First-principles data

Within r²SCAN+rVV10, SrZn2P2 (P-3m1) is found to have a theoretical density of 4.60 g cm⁻³, an E_compound − E_competing phases of -99 meV per atom and a cohesion energy of 3.32 eV atom⁻¹.